Tl2SnCl6 [Fm-3m, #225]; r2SCAN+rVV10; electron band mass 0.45 m0
Si(111) terminated with 2/3 Cl and 1/3 NC under −1% strain; r2SCAN; surface ionization potential 6.82 eV; electron affinity 6.16 eV
CrTh2N3 [Immm, #71]; r2SCAN+rVV10; calculated energy band gap 0.00 eV
CsAs4O6F [C2/m]; HSE06+D3; calculated direct band gap 4.36 eV; D_calc 4.37 g/cm³
ZrAs2O7 [P2_1/c, #14]; DFT-r2SCAN; D_calc 3.60 g/cm³; energy relative to competing phases -28 meV atom⁻¹; cohesive energy 5.18 eV per atom
CaY2CF4 [R-3m, #166]; DFT-r2SCAN; D_calc 4.48 g/cm³; energy relative to competing phases 9 meV atom⁻¹; cohesive energy 5.95 eV per atom
LaNiSi [P4/nmm, #129], without spin polarization; r2SCAN+rVV10; D_calc 6.30 g/cm³; cohesive energy 5.38 eV per atom; DOS at EF 0.676 per eV per atom
LuRu2Si2 [I4/mmm, #139]; r2SCAN+rVV10; E_f -0.93 eV per atom
Pt/Re/Ir(111) at +2% strain, 50 °C; PBE; centre of gravity of the d band -3.02 eV; min. ΔEex with the 2nd layer 0.65 eV; CO adsorption energy E_ads -1.39 eV; M–CO stretching frequency of atop CO 456 cm^-1; ν(C–O) of atop CO 2063 cm^-1
A-type Pr2O3; DFT-r2SCAN; E_f -3.58 eV per atom [measured: formation enthalpy = -1833 kJ/mol (trigonal)]
AcNpO4 [C2/m, #12]; DFT-r2SCAN; V/N 14.7 Å3/atom
W4MoC5 [C2, #5], (11-2) slab; learned potential, on a structure that it relaxed and DFT didn't; E_ads(N) from an ML potential on its own relaxed geometry without DFT relaxation -1.19 eV
silicon with zinc and phosphorus concentrations of 10^17.3 and 10^16 cm⁻³ respectively, grown at 1200 °C under a hydrogen partial pressure of 10^−4 bar and post-annealed at 600 °C; r2SCAN; log₁₀ of the free-hole density nh in cm⁻³ 17.24; common logarithm of the solubility per cubic centimeter 17.40; thermodynamic supersaturation -0.0313 eV
YBCl [P-3m1, #164]; r2SCAN+rVV10; D_calc 4.17 g/cm³; energy relative to competing phases 46 meV atom⁻¹; cohesive energy 5.52 eV per atom; DOS at EF 0.28 per eV per atom
SrHF [P4_2/mmc, #131]; DFT-r2SCAN; net magnetization 0.00 μB/atom
CeOSe [P4/nmm]; DFT-r2SCAN; D_calc 7.17 g/cm³; energy relative to competing phases -13 meV atom⁻¹; cohesive energy 5.98 eV per atom